First-principles data

Task: estimate the r²SCAN result for a neutral selenium vacancy defect (site 2 of 3) in La<sub>8</sub>Ge<sub>3</sub>Se<sub>5</sub> in No. 166 (32-atom host supercell).
Answer: electronic density of states near the Fermi level (within about 0.4 eV) 0.367 states/eV per atom

Task: estimate the PET-OMAD-S (machine-learned potential) result for the (110) surface of ZrMoN in P4/nmm (9.0 Å film).
Answer: surface energy 2.07 J m-2

Task: estimate the GGA-PBEsol result for neutral iron on the manganese site in manganese iron silicide (MnFeSi<sub>2</sub>) in No. 123 (32-atom host supercell).
Answer: electronic density of states near the Fermi level (within about 0.4 eV) 0.694 states/eV per atom

Task: estimate the r²SCAN result for an yttrium atom occupying a tantalum lattice site in rhombohedral Ba<sub>2</sub>BiTaO<sub>6</sub> (1 of 4 replaced).
Answer: highest spin moment of any atom 0.189 μ_B

Q: What does PBEsol+DMFT give for hafnium titanium telluride (HfTi<sub>2</sub>Te<sub>6</sub>) in No. 162?
A: The long-time d-shell moment in the paramagnet (maximum over sites) is 0.116 μ_B, the maximum instantaneous local moment of a d shell is 1.533 μ_B and the mass enhancement m*/m is 1.128.

Task: estimate the r²SCAN result for a (001) slab of nickel platinum fluoride (Ni<sub>2</sub>PtF<sub>8</sub>) in No. 12 (4.2-Å-thick slab) (remark: not the ground state).
Answer: ionisation energy 7.36 eV

Task: estimate the HSE result for Pd<sub>6</sub>AgGa<sub>2</sub> intermetallic in No. 69.
Answer: V/N 15.0 A^3/atom

Q: What does WC give for ordered BaTe<sub>0.25</sub>Se<sub>0.75</sub> in No. 229?
A: The directional harmonic mean hole mass ⟨1/m<sub>h</sub>*⟩⁻¹ is 0.296 m0.

Q: What does HSE give for a (100) slab of iron boride (Fe<sub>5</sub>B<sub>2</sub>) in No. 65 (7.2-Å-thick slab)?
A: The electronic density of states near the Fermi level (within about 0.2 eV) is 0.196 states/eV per atom, the spin polarisation in the vicinity of the Fermi level is 21.33 % and the highest spin moment of any atom is 3.272 μ_B.

Task: estimate the rMS-RPBEl result for an iron atom occupying a molybdenum lattice site in Nb<sub>2</sub>MoRu intermetallic in No. 225 (1 of 8 replaced).
Answer: electronic density of states near the Fermi level (within about 0.4 eV) 0.512 states/eV per atom, spin polarisation in the vicinity of the Fermi level 4.15 %, total spin magnetic moment of the cell 1.843 μ_B and highest spin moment of any atom 2.045 μ_B

Task: estimate the GGA-PBEsol result for Mn4AlZn3 in I4/mmm.
Answer: magnetic moment 1.32 μ_B/atom

Q: What does HSE give for ordered Pd<sub>3</sub>Te<sub>0.5</sub>S<sub>0.5</sub> in No. 38 (remark: doubtful: it relaxed to a cell whose proportions differ from the given one's by over 8%)?
A: The V/N is 16.9 A^3/atom.

Task: estimate the r2SCAN+SOC result for neutral rhodium on the titanium site in Ti<sub>2</sub>NbRh<sub>3</sub> intermetallic in No. 123 (24-atom cell, chemical potentials of the pure elements) (remark: doubtful: it includes the strain energy of another functional's geometry).
Answer: energy of formation 1.06 eV

Task: estimate the HISS result for a (010) slab of barium molybdenum oxide (Ba<sub>3</sub>MoO<sub>6</sub>) in No. 12 (9.1-Å-thick slab) (remark: doubtful: the cells may differ in a second way, such as a distortion that only some of them made, so their differences needn't come from the stated change).
Answer: calculated minimum direct band gap 3.634 eV

Task: estimate the HSE06+D3(BJ) result for Sr substituting for Hf in 1T-HfTe2 in P-3m1 (1 in 9).
Answer: substitution energy 0.85 eV

Q: What does r²SCAN give for FePd<sub>9</sub>Sn<sub>2</sub> intermetallic in No. 123?
A: The lattice parameter a is 3.968 Å and the c is 11.80 Å.

Q: What does r2SCAN+SOC give for a (10-10) slab of scandium rhodium arsenide (Sc<sub>6</sub>RhAs<sub>2</sub>) in No. 189 (6.3-Å-thick slab)?
A: The WF is 3.11 eV.

Task: estimate the HSE result for a (11-20) slab of hafnium vanadium indium carbide (HfV<sub>3</sub>In<sub>2</sub>C<sub>2</sub>) in No. 156 (4.6-Å-thick slab).
Answer: WF 3.83 eV

Q: What does GGA-PBEsol give for a neutral Sb interstitial in Ti6CSb2 in P-62m (27-atom cell, from the pure elements)?
A: The energy of formation is 1.29 eV.

Task: estimate the r²SCAN result for a tellurium atom occupying a selenium lattice site in yttrium tin selenide (Y<sub>5</sub>SnSe<sub>4</sub>) in No. 87 (1 of 12 replaced).
Answer: electronic density of states near the Fermi level (within about 0.4 eV) 0.410 states/eV per atom

Q: What does r²SCAN give for neutral lanthanum on the yttrium site in sodium lanthanum yttrium selenide (Na<sub>2</sub>LaYSe<sub>4</sub>) in No. 10 (32-atom cell, chemical potentials of the pure elements)?
A: The energy of formation is -0.11 eV.

Q: What does HSE give for a neutral cadmium vacancy defect (site 4 of 6) in Cd<sub>6</sub>ZnS<sub>4</sub>Se<sub>3</sub> in No. 160 (42-atom host supercell) (remark: doubtful: the moment doesn't fit the electron count, so bands are partly filled on this k-mesh)?
A: The calculated largest eigenvalue gap in the neighborhood of the Fermi level is 1.400 eV, the calculated energy gap between occupied and unoccupied states is 0.000 eV, the total spin magnetic moment of the cell is 1 μ_B and the highest spin moment of any atom is 0.392 μ_B.

Task: estimate the PET-OMAD-S (machine-learned potential) result for a neutral niobium vacancy defect (site 1 of 2) in Nb<sub>6</sub>C<sub>3</sub>N in No. 146 (40-atom cell, chemical potentials of the pure elements).
Answer: energy of formation 4.42 eV

Q: What does GGA-PBEsol give for an O3-type NaTiS<sub>2</sub>(11-20) slab (13.9-Å-thick slab)?
A: The calculated bandgap is 0.00 eV.